Within rev-vdW-DF2, the TiBr$_2$–TiSi$_2$(131) adsorption system (Strukturbericht C54 substrate, Si/Ti termination, Miller indices in the a < b < c setting) is found to have a shortest Ti–Si bond length between adsorbate and surface of 2.53 angstrom, a nearest-neighbor distance from adsorbate Ti to surface Ti of 2.97 angstrom, a shortest Br–Ti bond length between adsorbate and surface of 2.59 angstrom and a Ti–Br bond length in the adsorbate of 2.51 angstrom.